DFT results

DFT (r2SCAN) predicts that TiMnTlO4 [Pnma, #62] has a magnetic moment of 0.0 μB/atom.